Calculated properties

Q: What does DFT-HSE06 give for TiCo2Al5 in #139?
A: The density of states within about 0.2 eV of the Fermi level is 0.265 states/eV per atom, the shear modulus (Hill average) is 106.3 GPa, the Young's modulus (Hill average) is 255.0 GPa, the elastic constant C11 is 270.1 GPa, the elastic constant C12 is 92.12 GPa and the elastic constant C13 is 80.39 GPa.

Q: What does DFT-r2SCAN give for La4Pb2O in #139 (uniaxially strained by -3.6% along [100])?
A: The density of states within about 0.2 eV of the Fermi level is 1.078 states/eV per atom, the energy relative to the unstrained cell is 10.97 meV/atom and the uniaxial stress, positive in tension is -3.548 GPa.

Q: What does DFT-PBEsol give for Nb3Ag in Pm-3n?
A: The density of states within about 0.2 eV of the Fermi level is 1.454 states/eV per atom, the shear modulus (Hill average) is 58.12 GPa, the Young's modulus (Hill average) is 157.5 GPa, the elastic constant C11 is 319.2 GPa, the elastic constant C12 is 112.2 GPa and the elastic constant C44 is 38.71 GPa.

Q: What does DFT (LDA) give for NbSbTe in #129?
A: The density of states within about 0.2 eV of the Fermi level is 1.045 states/eV per atom.